DFT results

crystal; case; functional; remark; result
bare Co(0001) slab; reaction Mo(MeCp)(CO)2(NO) → Mo(MeCp)(CO)(NO)* + CO* (Mo(MeCp)(CO)2(NO) = dicarbonyl(methylcyclopentadienyl)(nitrosyl)molybdenum), 0.84 nm² supercell; optB88-vdW//r2SCAN+rVV10; "r2SCAN+rVV10 missed its lab check on barriers; a higher saddle may lie on the way"; "activation barrier relative to the adsorbed state 0.34 eV; transition-state energy relative to the separated reactants -2.63 eV"
silanol-terminated SiO2(101) in the α-cristobalite structure, αOH = 4.9 OH/nm² (single silanols only); "reaction O-SiH(NMe2)2* + H2O2 → O-Si(NMe2)2(OH)* + H2O (oxidant's insertion; following O-H* + SiH(NMe2)3 → O-SiH(NMe2)2* + HNMe2; the grafted Si is bonded to one O of the surface), 1.63 nm² surface cell"; transition-state theory on rev-vdW-DF2//r2SCAN+rVV10; not checked against measurements; "log10 of the number of barrier crossings per second per free site from the gas at 1 Torr, 100 °C 0.7; log10 of the number of barrier crossings per second per free site from the gas at 1 Torr, 200 °C 0.9; log10 of the number of barrier crossings per second per free site from the gas at 1 Torr, 300 °C 1.1; log10 of the number of barrier crossings per second per free site from the gas at 1 Torr, 400 °C 1.3; log10(k/s⁻¹) from the adsorbed state at 100 °C 4.2; log10(k/s⁻¹) from the adsorbed state at 200 °C 6.1"
MgAl2O4 spinel; interstitial Cl; DFT (r2SCAN); the guest may have taken a host atom's site; "nearest-neighbour distance dNN of Cl (neighbour: Al), charge 0 2.29 Å; nearest-neighbour distance dNN of Cl (neighbour: Al), charge -1 2.30 Å"
H2 dissociation (H2* → 2 H*) on Rh(111) with 1.3 preadsorbed Cp ligands per nm²; surface cell area 1.57 nm²; r2SCAN+rVV10//rev-vdW-DF2; "not checked against measurements; it may split as it lands; the slab's lower magnetic state isn't used"; energy of reaction with all species adsorbed separately -0.69 eV
hydroxylated MgO(111), with 13.1 bridging OH per nm²; "band of the bend of OH bonded to three Mg (the lower in wavenumber of 2 such; 2 modes per cell) at the reacting site after the step O-H* + HfCl4 → O-HfCl3* + HCl, cell area 0.9 nm²"; r2SCAN+rVV10; "not checked against measurements; the product may have lower forms; less sure, as it couples to atoms that were held"; surface-normal component of the infrared intensity per cell 6.2 km/mol
amorphous WO3, OH coverage 4.1 nm⁻² (native WOx model); "reaction Ru(tmm)(CO)3 → Ru(tmm)(CO)2* + CO (Ru(tmm)(CO)3 = tricarbonyl(trimethylenemethane)ruthenium) at a full inhibitor layer of trimethoxy(propyl)silane (bound by Si(nPr)(OMe)3 + H* → SiC5H13O2* + CH4O; 2.0 per nm²), less one molecule per cell,, 10 Pa gas pressure, 1.46 nm² cell"; transition-state theory on optB88-vdW//r2SCAN+rVV10; "not checked against measurements; from a constrained structure, not a true saddle; one patch of a glass that a learned potential made; with estimated vibrations"; lg(k/s⁻¹) for the reaction starting from the adsorbed state, 250 °C -7.3
clean RuAl(110) surface; "F atom (in F4W; bonded to W, and to Ru of the surface) of reacted WF6 (split into F4W (on Al and Ru) and 2 × F (on Al and Ru)), coverage = 1.00/nm2"; PBEsol ΔSCF on r2SCAN+rVV10 geometries; "its lab check passed, but had no case like this; other products may be lower"; binding energy of the F 1s photoemission line (zero at the Fermi level, calibrated using one measured line) 684.83 eV
dissociative electron capture by gaseous Si(SiCl3)Cl2 to form the SiCl2⁻ anion and neutral SiCl3; -; B2GP-PLYP-D3(BJ)//ωB97X-D3(BJ); not checked against measurements; thermodynamic threshold energy at 0 K 0.44 eV
amorphous SiC:H with a hydrogen content of 42 at.% (simulation cell Si40C44H60); reaction Si-H + HF → Si-F + H2 of one molecule with one Si-H bond, one typical 1.48 Å Si–H bond, bonded neighbours: 1 H and 3 C for the target Si, 1 Si for the outgoing H; PBE0-D3(BJ) on r2SCAN+rVV10 geometries; "barely checked against measurements; the glass is a bond-switching model; probably about 0.2 eV too low, to judge by coupled cluster on molecules"; "E(TS) − E(free molecule) − E(empty glass) 1.63 eV; barrier height from the molecule's lowest-energy configuration adjacent to the bond 1.92 eV"
amorphous HfO2 with 6.7 OH/nm²; "reaction [I]* + Hf(NMe2)4 → NMe2* + [I]Hf(NMe2)3 (Hf(NMe2)4 = tetrakis(dimethylamido)hafnium) at a full inhibitor layer of iodoethane (bound by EtI → C2H5* + I*; 1.7 per nm²), less one molecule per cell,, 10 Pa gas pressure, 1.19 nm² cell"; transition-state theory on rev-vdW-DF2//r2SCAN+rVV10; "not checked against measurements; from a constrained structure, not a true saddle; in the adsorbed product the ligand only bridges to the surface; one patch of a glass that a learned potential made; other bonds change too; the constraint may raise the top; the separated products may be too high; with estimated vibrations"; "log10 of the net rate per site in s⁻¹ at 150 °C, for this reaction in the absence of competing ones -5.8; log10 of the net rate per site in s⁻¹ at 250 °C, for this reaction in the absence of competing ones -5.9; log10 of the net rate per site in s⁻¹ at 350 °C, for this reaction in the absence of competing ones -5.8"
Ir(111) slab with a p(2×2) array of O adatoms in threefold fcc positions (¼ monolayer); "Ta atom (in Cl4Ta; bonded to 4 Cl, and to O and 2 Ir of the surface) of reacted TaCl5 (split into Cl4Ta (on Ir and O) and Cl (on Ir)), coverage = 0.98/nm2"; r2SCAN ΔSCF on r2SCAN+rVV10 geometries; "its lab check passed, but had no case like this; its calibration, in a metal, may not carry over; other products may be lower; less sure for a transition metal in a compound"; binding energy of the Ta 4f7/2 photoemission line (zero at the Fermi level, calibrated using one measured line) 24.39 eV
interstitial H near the interface of amorphous HfO2 on amorphous InGa3Zn2O8; 0.9 Å into the amorphous InGa3Zn2O8 from interface 1, bonded to 1 O at charge +1, bonded to 1 O at charge -1; TASK; "one site in one model; includes a wider rearrangement of the stack; the H stays a proton, with its electrons on the stack's own atoms; the same calculation in HSE06 missed its lab check"; spacing of the (q/q−1) and (q+1/q) charge transition levels, U_eff = ε(q/q−1) − ε(q+1/q), at q = 0 -2.32 eV
one W atom on free-standing monolayer 1H-WS2 with a vacancy of one W and three of its S neighbours (cut from the upper face); -; RPBE on r2SCAN+rVV10 geometries; the same calculation in r2SCAN+rVV10 missed its lab check; "adsorption energy at the most stable site, relative to the isolated atom (positive = bound) 8.83 eV; energy at the most stable site relative to an adatom on the pristine sheet -8.02 eV"
amorphous mixed oxide of indium, gallium and zinc in the atomic proportions 10:1:1; "In atom (bonded to 5 O; 2.83 Å from the defect) at interstitial H (charge +1; as a hydroxyl; nearest metals Zn at 2.4 Å, In at 2.6 Å, Ga at 2.6 Å, In at 2.7 Å and In at 2.8 Å)"; DFT (r2SCAN); "not checked against measurements; a learned potential made the glass; without the cell's charged background, about 0.2 eV higher per unit of positive charge; with the core hole its sign may differ"; "In 1s BE shift (initial state only) vs. mean In BE of the defect-free film 0.12 eV; In 1s binding energy shift in the initial-state approximation, relative to the same atom without the defect 0.30 eV"
amorphous InGaZnO4 generated with a cooling rate of 3 K/ps; "O atom (bonded to 2 In, 1 Ga and 1 Zn; 3.31 Å from the defect) at interstitial H (charge -1; as H on metal; nearest metals Zn at 1.6 Å, In at 1.8 Å, In at 3.4 Å, In at 3.4 Å and Zn at 3.4 Å)"; HSE06 on r2SCAN geometries; "such values missed their lab check; a learned potential made the glass; usually not the lowest form at this charge; includes a lasting rearrangement of the glass"; ¹⁷O quadrupolar coupling constant C_Q -1.23 MHz
Ru(0001) with a quarter monolayer of atomic oxygen adsorbed at hcp hollows in a (2×2) arrangement; Cl atom (bonded to Si) of intact adsorbed SiMe2Cl2, coverage = 0.99/nm2; PBEsol ΔSCF on r2SCAN+rVV10 geometries; "not checked against measurements; at best metastable, as a reacted form is lower; the hole is probably overscreened in this small cell; a charge-transfer final state, so the main line may lie higher"; core-level Cl 2p3/2 binding-energy shift (relative to Cl bonded to Si in gaseous SiMe2Cl2, after adding the adsorbate-free surface's work function) -0.45 eV